Computed values

Within r²SCAN+rVV10, NbV3O10 in P-4m2 is found to have a volume of 12.8 Å³ per atom.

Heusler LiAg2Sn in Fm-3m was studied in DFT (r2SCAN), where its bulk modulus equals 69 GPa.

Within Eliashberg theory (on r²SCAN's linear response, with PBEsol's spin-orbit correction), ZrTiOs2 in Fm-3m (spin-orbit: if heavy) is found to have a superconducting temperature by isotropic Eliashberg theory in r2SCAN, with any correction for spin-orbit coupling of 0.0 K, a superconducting temperature by anisotropic Eliashberg theory in r2SCAN, with any correction for spin-orbit coupling of 0.0 K, an electron-phonon coupling λ in r2SCAN, with any correction for spin-orbit coupling of 0.08, a logarithmic mean energy of the phonons that couple in r2SCAN, with any correction for spin-orbit coupling of 21.5 meV, a Sommerfeld coefficient γ in r2SCAN, with any correction for spin-orbit coupling of 1.28 mJ/(mol K²) and a product of λ and the phonons' mean square energy of 46 meV².

CsCaP in P4/nmm (temperature: 300) was studied in Boltzmann equation in PET-MAD, on a structure that the potential relaxed and DFT didn't, where its mean lattice thermal conductivity at 300 K by the Boltzmann equation in a learned potential equals 2.44 W/(m K), its lattice thermal conductivity in its best direction at 300 K by the Boltzmann equation in a learned potential equals 3.14 W/(m K), its lattice thermal conductivity in its worst direction at 300 K by the Boltzmann equation in a learned potential equals 1.03 W/(m K), its ratio of the best direction's lattice thermal conductivity to the worst's at 300 K by the Boltzmann equation in a learned potential equals 3.04, its mean lattice thermal conductivity with one isotope of each element at 300 K by the Boltzmann equation in a learned potential equals 2.46 W/(m K) and its mean width of the phonons, as a share of their frequency, at 300 K by the Boltzmann equation in a learned potential equals 2.10 %.

Within HSE06+D3, of the electrons alone, at long wavelengths, As2Te2Se in R-3m is found to have a birefringence of 2.562 and a refractive index of 5.204.

MgNiSc3N4 in Cmcm was studied in DFT (r2SCAN), where its net moment equals 0.11 μB per atom.

Within DFT (r2SCAN), Ir4Si3As in Cmc2_1 is found to have a calculated band gap of 0.00 eV.

Ag2PdO3 in R3c was studied in DFT (r2SCAN), where its volume equals 13.4 Å³ per atom.